rev-vdW-DF2+SOC run on XA-type AlFeMn₂ (remark: doubtful) finished: magnetic moment per atom = 0.26 μB per atom
r²SCAN+rVV10 run on Au₅Mn (space group P6̄2m), [0001], [11̄00] shear strain component = +2.25% finished: magnetic moment per atom = 0.75 μB per atom
GGA-PBEsol run on Ni₅MnPtFe (space group P4/mmm) finished: magnetic moment per atom = 1.17 μB per atom
DFT-LDA run on SrCoZn6 (space group P4/mmm) finished: magnetic moment per atom = 0.00 μB per atom
AM05 run on Pd₂CoCuAs₂ (space group P4̄m2) finished: magnetic moment per atom = 0.09 μB per atom
r²SCAN run on Ni₅Ag₂ (space group I4/mmm) finished: magnetic moment per atom = 0.50 μB per atom
r²SCAN run on Cs2SrMnI6 (space group Fm-3m) finished: magnetic moment per atom = 0.50 μB per atom
v2-sregTM run on Ir₅Fe (space group Cmmm), uniaxial [100] strain of +2.4%, laterally clamped finished: magnetic moment per atom = 0.00 μB per atom
GGA-PBEsol run on PbNi₅ (space group R32), in the unit cell of Pd₅Pb finished: magnetic moment per atom = 0.32 μB per atom
mBEEF run on AlFeVMo (space group P4mm), in the unit cell of MoMnFeAl finished: magnetic moment per atom = 0.65 μB per atom
DFT-LDA run on stannite Cu2MnSnSe4 (space group I-42m), +1% biaxial strain in the (001) plane finished: magnetic moment per atom = 0.61 μB per atom
DFT-LDA run on alpha-oxygen, under 1.5 GPa pressure finished: magnetic moment per atom = 1.00 μB per atom